At the DFT-HSE06 level, VMn$_{3}$Ga$_{2}$C$_{2}$ (space group P3m1) shows a magnetic moment of 1.12 μB/atom.
At the r2SCAN+D3(BJ) level, ordered InSbSe$_{0.5}$S$_{0.5}$Te$_{2}$ (space group Cm) shows a maximum zone-centre vibrational frequency of the computational cell of 218.1 cm^-1 and a ΔH$_{mix}$ relative to InSbSeTe$_{2}$ (C2/m) and InSbSTe$_{2}$ (C2/m) of 3.467 meV per atom.
According to DFT (LDA), Sn5SiN8 (space group Pm) has a calculated electronic band gap of 0.54 eV.
According to DFT-PBEsol, CdPbAsSb (space group Cc) has an electronic DOS in a window of about ±0.2 eV centered on the Fermi energy of 0.105 states/eV per atom.
At the DFT-HSE06 level, Sr2AlNbO6 (space group P4/mmm) (remark: doubtful: the cell's symmetry or starting geometry may have kept it from a lower structure) shows a calculated min. direct gap of 2.513 eV.
At the rev-vdW-DF2 level, Al3N2Sb (space group P3m1) shows an enthalpy of formation of -0.88 eV per atom.
At the GW (G0W0@PBE) level, Sc$_{2}$InN$_{3}$ (space group P-3m1) (8 GPa) shows a calculated min. direct gap of 3.250 eV.
According to DFT-PBEsol, lithium indate (space group I-42d) has a cell volume per atom of 12.8 Å3/atom.